DFT results

formula, space group, functional, reflectivity (450 nm) [%], reflectivity (550 nm) [%], reflectivity (633 nm) [%], reflectivity (650 nm) [%]
Ba3Zn11, "Immm, #71", DFT-r2SCAN, 56, 52, 53, 54
MnFeSi2, "P4/mmm, #123", DFT-r2SCAN, 50, 43, 39, 39
NdMgCu4, "F-43m, #216", DFT-r2SCAN, 53, 61, 64, 65
EuBN2, "R-3c, #167", DFT-r2SCAN, 9, 14, 13, 15
YAu2Al4Si, P4/nmm, DFT-r2SCAN, 50, 52, 50, 50
Hf2Ni3Cu4, "C2/m, #12", DFT-r2SCAN, 53, 57, 62, 63
La3RhGa3Ge2, P-62m, DFT-r2SCAN, 52, 53, 53, 52
Ba3AlO, "Pm-3m, #221", r2SCAN+rVV10, 37, 39, 39, 39
Ca2Pd3AgSn4, "P-4m2, #115", DFT-r2SCAN, 43, 64, 73, 74
Nb6MoNi, "I4/mmm, #139", DFT-r2SCAN, 60, 65, 68, 69
BaZr4Te8, "R-3m, #166", r2SCAN+rVV10, 22, 19, 32, 34
V2CuSb3, P-4m2, DFT-r2SCAN, 54, 52, 49, 49
ScRh4PdGa2, P4/mmm, DFT-r2SCAN, 54, 53, 55, 56
Y3Pt2Ga9, "Immm, #71", DFT-r2SCAN, 56, 56, 57, 57
LaPd2Ag3, "P6/mmm, #191", DFT-r2SCAN, 51, 49, 54, 56
La3YBi5, "P63/mcm, #193", r2SCAN+rVV10, 46, 51, 49, 48